DFT results

* HgWO4 (C2/c): r2SCAN (remark: doubtful: two programs disagree under PBEsol) E − E(I41/a) -12.24 meV/atom